Formula, Space group, Method, Remark, Formation energy from the elements [eV/atom]
ZrVC2 (zirconium vanadium carbide), P63/mmc, r2SCAN meta-GGA, -, -0.7
Ga2AlP2As, Imm2, rSCAN, doubtful: it includes the strain energy of another functional's geometry, -0.6
CuSbSe, Pmn21, DFT (PBEsol), -, -0.1
Cd2Li2Cs2Se3S, C2, PET-MAD-S 1.6 (machine-learned potential), -, -1.3
Ga3VO7 (gallium vanadium oxide), R3m, DFT (PBEsol), -, -2.0
Ta2WTiC4 (tantalum tungsten titanium carbide), Cmmm, MACE-MPA-0 (machine-learned potential), -, -0.6
ZrRuFeSi, F-43m, HSE06 hybrid DFT, -, -0.5
Ba2OBrI, C2/m, DFT (PBEsol), -, -2.4
AgCl3, R-3m, DFT-LDA, doubtful: it relaxed to a cell whose proportions differ from the given one's by over 8%, -0.4
Cs2AgPbF6 (cesium silver lead fluoride), Fm-3m, SevenNet-l3i5 (machine-learned potential), -, -2.2
Pb2Ge3Si3, Amm2, r2SCAN meta-GGA, -, 0.3
MgGePAs, I212121, PET-MAD-S 1.6 (machine-learned potential), -, -0.4